NbF3 (Pm-3m): calculated and measured properties

Density. Measurements give 4.02 g/cm³. Calculations give 3.46 g/cm³ with DFT (PBE) and 3.51 g/cm³ with DFT (r2SCAN).